Co3ZnGa3 [Pmm2, no. 25] was studied in r2SCAN, where its volumetric mass density equals 8.34 g/cm³, its decomposition energy ΔEd (compound minus competing phases) equals 14 meV/atom, its atomization energy per atom equals 3.61 eV atom⁻¹ and its N(EF) equals 0.36 per eV per atom.

Within r²SCAN+rVV10, InAlSnO5 [P2/m] is found to have a volumetric mass density of 5.69 g/cm³, a decomposition energy ΔEd (compound minus competing phases) of 47 meV/atom and an atomization energy per atom of 5.35 eV atom⁻¹.

Mo2Se5 [R-3m, no. 166] was studied in r²SCAN+rVV10, where its volumetric mass density equals 6.41 g/cm³, its decomposition energy ΔEd (compound minus competing phases) equals 193 meV/atom, its atomization energy per atom equals 4.10 eV atom⁻¹ and its N(EF) equals 0.43 per eV per atom.

Within r²SCAN+U, Cu2NiTeO5 [C2/m, no. 12] is found to have a volumetric mass density of 5.69 g/cm³.

boron oxide [Cc, no. 9] was studied in r2SCAN, where its volumetric mass density equals 3.27 g/cm³, its decomposition energy ΔEd (compound minus competing phases) equals 114 meV/atom and its atomization energy per atom equals 6.61 eV atom⁻¹. As measured, B2O3 (amorphous) has a density of 1812 kg/m³, or 1.812 g/cm³ (298 K). As measured, B2O3 (hexagonal, P3121) has a cohesive energy of 6.4718 eV per atom (0 K).

Fe5OsAl2 [P4_2/mcm, no. 132] was studied in r2SCAN, where its volumetric mass density equals 8.71 g/cm³, its atomization energy per atom equals 5.00 eV atom⁻¹ and its N(EF) equals 0.594 per eV per atom.

Within r2SCAN, Zr2Mn3Si [P63/mmc] (no spin) is found to have a volumetric mass density of 7.31 g/cm³, an atomization energy per atom of 4.51 eV atom⁻¹ and a N(EF) of 0.929 per eV per atom.

Ga8Si [P222_1, no. 17] was studied in r2SCAN, where its volumetric mass density equals 5.33 g/cm³, its decomposition energy ΔEd (compound minus competing phases) equals 62 meV/atom, its atomization energy per atom equals 2.98 eV atom⁻¹ and its N(EF) equals 0.27 per eV per atom.

ZrAs2O5 [P2/c, no. 13] was studied in r²SCAN+rVV10, where its volumetric mass density equals 4.77 g/cm³, its decomposition energy ΔEd (compound minus competing phases) equals 64 meV/atom and its atomization energy per atom equals 5.47 eV atom⁻¹.

Co3Zn [Fm-3m, no. 225] was studied in r2SCAN, where its volumetric mass density equals 8.87 g/cm³, its decomposition energy ΔEd (compound minus competing phases) equals 62 meV/atom, its atomization energy per atom equals 3.88 eV atom⁻¹ and its N(EF) equals 0.48 per eV per atom.

MgSnSiO5 [Pnnm, no. 58] was studied in r²SCAN+rVV10, where its volumetric mass density equals 4.08 g/cm³ and its atomization energy per atom equals 5.60 eV atom⁻¹.

Within r2SCAN, TiMo3Sn2 [P3m1, no. 156] is found to have a volumetric mass density of 7.29 g/cm³, a decomposition energy ΔEd (compound minus competing phases) of 84 meV/atom, an atomization energy per atom of 4.73 eV atom⁻¹ and a N(EF) of 0.46 per eV per atom.